First-principles data

Q: What does DFT (PBEsol) give for TaNbMn2Cr2 (Imm2, no. 44)?
A: The near-Fermi-level density of states (DOS, window half-width ≈ 0.2 eV) is 1.379 states/eV per atom, the spin polarization ratio near the Fermi energy is 11.02 % and the maximum site-projected spin moment is 0.733 μ_B.

Q: What does vdW-DF2 give for LaZrPt2Ge2 (P-3m1, no. 164)?
A: The near-Fermi-level density of states (DOS, window half-width ≈ 0.2 eV) is 0.580 states/eV per atom.